Computed values

At the GGA-PBEsol level, CdHgZn2S4 (Cm) (remark: without LO-TO splitting) shows a highest phonon wavenumber at q = 0 (without LO–TO splitting) of 325 cm⁻¹.